bare (0001)-oriented cobalt surface, surface Co atom (bonded to 9 Co, and to 2 C of the adsorbate; 0.2 Å above the adsorbate-free surface's top heavy atom) beside intact adsorbed Mo(C6H6)2, coverage 1.19 per nm² | r2SCAN ΔSCF on r2SCAN+rVV10 geometries (remark: its lab check passed, but had no case like this; partly dissociated, with a bond stretched by over 18%; its calibration, in a metal, may not carry over; about the mean of a spin-split line) | Co 2p3/2 binding energy (referenced to the Fermi level, calibrated to one measured line): 778.31 eV
Si-terminated bare CoSi2(111) surface (outermost trilayer Si-Co-Si), surface Co atom (bonded to 7 Si, and to Br of the adsorbate; 0.5 Å below the adsorbate-free surface's top heavy atom; one of 2 alike) beside reacted SiBr4 (split into Br2Si (on Co and Si) and 2 × Br (on Co and Si)), coverage 0.91 per nm² | RPBE ΔSCF on r2SCAN+rVV10 geometries (remark: its lab check passed, but had no case like this; its calibration, in a metal, may not carry over; other products may be lower) | Co 2p3/2 binding energy (referenced to the Fermi level, calibrated to one measured line): 778.34 eV